Simulation summary

formula, theory, remark, result
GaN(0001) with a Ta5Si3 overlayer, r2SCAN with HSE06 band edges, this method failed its lab check, electron injection barrier 1.07 eV; hole injection barrier 2.09 eV
In0.6875Al0.3125As0.6875Sb0.3125/Al0.375Ga0.625Sb on GaSb(110), HSE06+SOC, -, CBO (Al0.375Ga0.625Sb − In0.6875Al0.3125As0.6875Sb0.3125) 0.779 eV; VBO (In0.6875Al0.3125As0.6875Sb0.3125 − Al0.375Ga0.625Sb) -0.335 eV; calculated E_g(In0.6875Al0.3125As0.6875Sb0.3125) 0.603 eV; calculated E_g(Al0.375Ga0.625Sb) 1.047 eV
"ZnSTe (Te content 62.5%)/InP, coherently strained to (110)-oriented InP", HSE06+SOC, this method failed a lab check: barrier for electrons, CBO (InP − ZnS0.375Te0.625) -0.524 eV
I41/a CaWO4(001) on R-3m Bi2Te2Se(0001), r2SCAN+rVV10, -, ideal work of separation 0.27 J m-2; minimum distance across the interface d_min 3.20 angstrom; potential step due to the interface dipole 0.21 eV
Ti(0001)/CoSi2(110), r2SCAN+rVV10, -, equilibrium interface separation d_eq 2.01 angstrom
Sc2C(0001) on MgB9N(0001), r2SCAN+rVV10 with HSE06 band edges, this method failed a lab check: a barrier's change between two metals on one substrate, electron injection barrier 1.21 eV; hole injection barrier 1.14 eV
TiAl(101)/ZrC(001), r2SCAN+rVV10, -, equilibrium interface separation d_eq 1.55 angstrom
Ta(110) on PdCoO2(01−12) (delafossite structure), r2SCAN+rVV10, this method failed its lab check, ideal work of separation 3.99 J m-2; work of adhesion W_ad (at most 2γ_metal) 3.99 J m-2; contact angle (CA) 67 degrees